Calculated properties

YRh4Zn8 [I4/mmm, no. 139]; r2SCAN; n(Y 4d) per atom summed over filled states 2.4; occupied Y 4d band center relative to the Fermi level -2.80 eV; n(Rh 4d) per atom summed over filled states 8.7; occupied Rh 4d band center relative to the Fermi level -2.46 eV; n(Zn 3d) per atom summed over filled states 10; occupied Zn 3d band center relative to the Fermi level -7.41 eV